Computed values

| Compound | Symmetry | Functional | Bulk modulus K calculated within the RPA [GPa] | observed |
|---|---|---|---|---|
| Cu2SSe3SiZn | P1, no. 1 | the RPA on the bulk modulus (on r2SCAN's orbitals) | 72.5 | - |
| AuBe | P2_13, no. 198 | the RPA on the bulk modulus (on r2SCAN's orbitals) | 163.3 | - |
| AlCNSi | Pmc2_1, no. 26 | the RPA on the bulk modulus (on r2SCAN's orbitals) | 213.9 | - |
| SbSc5Se4 | R-3m, no. 166 | the RPA on the bulk modulus (on r2SCAN's orbitals) | 80.6 | - |
| GaInMgO4 | R3m, no. 160 | the RPA on the bulk modulus (on r2SCAN's orbitals) | 173.2 | - |
| scheelite GeO4Zr | - | the RPA on the bulk modulus (on r2SCAN's orbitals) | 236 | bulk modulus 238 GPa |
| N4YZr3 | Cmmm, no. 65 | the RPA on the bulk modulus (on r2SCAN's orbitals) | 241 | - |
| N5ScTi4 | Immm, no. 71 | the RPA on the bulk modulus (on r2SCAN's orbitals) | 266 | - |